An O atom (bonded to 3 Ga; 2.59 Å from the defect) at interstitial H (charge -1; as a hydroxyl; nearest metals Ga at 2.4 Å, Ga at 2.6 Å, Ga at 2.8 Å, Ga at 2.8 Å and Ga at 2.9 Å) in amorphous Ga2O3 was studied in LAK on r2SCAN geometries (remark: such values missed their lab check; a learned potential made the glass; metals trap two of the electrons), where its quadrupole coupling C_Q of ¹⁷O equals 5.31 MHz.
Within LAK on r2SCAN geometries, an O atom (bonded to 1 Ga and 2 Zn; 3.02 Å from the defect) at an O vacancy with one H 3.6 Å away (charge -1; as H on metal; the missing O was bonded to 3 In and 1 Ga; the metals nearest to the vacant site are Zn at 1.5 Å, Ga at 1.6 Å, In at 2.5 Å, Zn at 2.8 Å and Zn at 3.5 Å) in amorphous phase of In-Ga-Zn-O with 3:1:2 cation stoichiometry (remark: such values missed their lab check; a learned potential made the glass; it may ionize in a larger cell; metals trap two of the electrons, and in HSE06 such forms are almost never as stable as charge +1) is found to have a quadrupole coupling C_Q of ¹⁷O of 4.91 MHz.
An O atom (bonded to 2 In and 1 Ga; 3.91 Å from the defect) at an O vacancy holding two H (charge +2; as one H on metal and a hydroxyl; the missing O was bonded to 2 In and 2 Ga; nearest metals Ga at 1.9 Å, Ga at 2.4 Å, In at 2.5 Å, In at 3.0 Å and In at 3.4 Å) in amorphous In-Ga-Zn oxide (In:Ga:Zn = 2:3:1) was studied in HSE06 on r2SCAN geometries (remark: such values missed their lab check; a learned potential made the glass), where its quadrupole coupling C_Q of ¹⁷O equals 4.51 MHz.
Within r²SCAN, an O atom (bonded to 2 Ga and 1 Zn; 3.34 Å from the defect) at an O vacancy (charge +2; the missing O was bonded to 3 Ga; nearest metals Ga at 2.2 Å, Ga at 2.5 Å, Ga at 2.6 Å, Ga at 3.1 Å and Zn at 3.1 Å) in amorphous oxide of Ga and Zn in the atomic ratio 5:1 (remark: such values missed their lab check; a learned potential made the glass) is found to have a quadrupole coupling C_Q of ¹⁷O of 5.46 MHz and a field-gradient asymmetry η of 0.59.
Within LAK on r2SCAN geometries, an O atom (bonded to 1 In and 2 Ga at 1.84 to 2.11 Å) in amorphous phase of In-Ga-Zn-O with 1:3:6 cation stoichiometry (melt-quench model no. 8, without defects) (remark: such values missed their lab check; a learned potential made the glass) is found to have a quadrupole coupling C_Q of ¹⁷O of 4.48 MHz.
An O atom (bonded to 4 In; 2.40 Å from the defect) at interstitial H (charge +1; as a hydroxyl; nearest metals Zn at 2.3 Å, In at 2.6 Å, In at 2.7 Å, In at 2.8 Å and In at 3.0 Å) in amorphous In-Zn oxide (In:Zn = 2:1) was studied in LAK on r2SCAN geometries (remark: such values missed their lab check; a learned potential made the glass), where its quadrupole coupling C_Q of ¹⁷O equals 3.01 MHz.
An O atom (bonded to 1 In and 2 Ga; 2.46 Å from the defect) at interstitial H (charge -1; as H on metal; nearest metals Zn at 1.6 Å, Ga at 1.8 Å, Zn at 2.9 Å, Ga at 3.0 Å and Ga at 3.3 Å) in amorphous phase of In-Ga-Zn-O with 1:1:2 cation stoichiometry was studied in r²SCAN (remark: such values missed their lab check; a learned potential made the glass; usually not the lowest form at this charge; includes a lasting rearrangement of the glass), where its quadrupole coupling C_Q of ¹⁷O equals 6.48 MHz and its field-gradient asymmetry η equals 0.19.
Within HSE06 on r2SCAN geometries, an O atom (bonded to 2 In and 2 Zn; 3.94 Å from the defect) at an O vacancy (charge 0; the missing O was bonded to 3 In and 1 Zn; nearest metals Zn at 1.6 Å, In at 2.0 Å, In at 2.0 Å, In at 2.9 Å and In at 3.1 Å) in amorphous oxide of In and Zn in the atomic ratio 1:1 (remark: such values missed their lab check; a learned potential made the glass) is found to have a quadrupole coupling C_Q of ¹⁷O of 3.02 MHz.